Calculated properties

## amorphous HfO2 bearing 6.7 OH groups per square nanometer, C atom (bonded to 2 O and C) of intact adsorbed tBuCOOH, 0.84 nm⁻² coverage
r²SCAN ΔSCF on r²SCAN+rVV10 geometries results
remark: not checked against measurements; one small patch, and a learned potential made the glass; at best metastable, as a reacted form is lower; less sure, as electrons probably drifted into a level that the hole pulls down
core-level C 1s binding-energy shift (relative to C bonded to 2 O and C in gaseous tBuCOOH): -1.08 eV
final-state (screening) part of the C 1s shift (relative to C bonded to 2 O and C in gaseous tBuCOOH): -1.73 eV

## TiN(100) (clean surface), C atom (bonded to 3 H and Pt; one of 3 alike) of intact adsorbed Pt(MeCp)Me3, 0.86 nm⁻² coverage
PBEsol ΔSCF on r²SCAN+rVV10 geometries results
remark: not checked against measurements; partly dissociated, with a bond stretched by over 18%
core-level C 1s binding-energy shift (relative to C bonded to 3 H and Pt in gaseous Pt(MeCp)Me3, after adding the adsorbate-free surface's work function): -2.51 eV